Simulation summary

chromium diffusion along the Σ5 (310)[001] symmetric tilt grain boundary in fcc gold
functional: PBEsol
remark: the same calculation in r2SCAN missed its lab check; may depend on the cell's width
Cr_Au–V_Au pair migration barrier along [001]: 0.86 eV